Computed values

r²SCAN on HSE06 geometries run on argutite (GeO2), N at the O position (N(O)), charge +2, spin 1/2, about C1 symmetry, nucleus: Ge with 6 O at 1.81 to 1.98 Å, 2.72 Å from the atom with the most spin (remark: this charge is never the stable one) finished: germanium-73 quadrupole coupling constant (QCC) = 13.0 MHz, integrated spin magnetization in the atom's Voronoi volume = 0.011 electrons
DFT-HSE06 run on alpha-quartz SiO2, Ge–C complex (Ge(Si)–C(Si)), charge -1, spin 1/2, about C1 symmetry, nucleus: Ge with 4 O at 1.80 to 2.00 Å, part of the defect and with the most spin (remark: this charge is never the stable one) finished: germanium-73 quadrupole coupling constant (QCC) = 40.5 MHz, quadrupolar asymmetry parameter ηQ = 0.35, integrated spin magnetization in the atom's Voronoi volume = 0.464 electrons, s-orbital spin population in the atom's PAW sphere = 0.241 electrons, spin-up minus spin-down p occupation in the atom's PAW sphere = 0.093 electrons, atomic d spin population ρd (PAW sphere) = 0.008 electrons